Computed values

Formula; System; Functional; Remark; Result
chlorine-covered silicon (001)-2×1 surface with its in-plane lattice parameter changed by −3.0%; reaction SiCl2(g) + Cl* → SiCl3* (insertion in a surface bond) at a surface Si atom, slab model with a 2.22 nm² lateral cell; r²SCAN+rVV10; -; "length of the new Si-Si bond in the product 2.36 Å; length of the new Si-Cl bond in the product 2.04 Å"
clean Si(001)-(2×1) with one C atom in the nearest equivalent top-layer site not bonded to the reaction site; reaction SiH2Cl2(g) → SiHCl2* + H* (dissociative adsorption) at the two atoms of one dimer (bare Si and bare Si), slab model with a 2.36 nm² lateral cell; r²SCAN+rVV10; -; "length of the new Si-Si bond in the product 2.33 Å; length of the new H-Si bond in the product 1.49 Å"
fully strained Si0.5Ge0.5(001)-(2×1) on the Si lattice, H-covered, in-plane strain −2.0%; reaction SiCl2(g) + H* → SiHCl2* (insertion in a surface bond) at a surface Si atom, slab model with a 2.36 nm² lateral cell; r²SCAN+rVV10; one random arrangement of the alloy; "length of the new Si-Si bond in the product 2.33 Å; length of the new Si-H bond in the product 1.48 Å"
clean Si0.75Ge0.25(001)-2×1; reaction SiH2Cl2(g) → SiHCl2* + H* (dissociative adsorption) at the two atoms of one dimer (bare Si and bare Si), 2.41 nm² cell; r²SCAN+rVV10; one random arrangement of the alloy; "length of the new Si-Si bond in the product 2.32 Å; length of the new H-Si bond in the product 1.49 Å"
H-terminated Si(001)-(2×1) with one subsurface P atom directly below the reaction site; "reaction SiH4(g) + H* → SiH3* + H2(g) (exchange with a surface group; the molecule's Si atom gives one of its own H atoms to the leaving group, and takes the surface's) at a surface Si atom, slab model with a 2.36 nm² lateral cell"; r²SCAN+rVV10; -; "length of the new Si-Si bond in the product 2.34 Å; length of the new Si-H bond in the product 1.49 Å"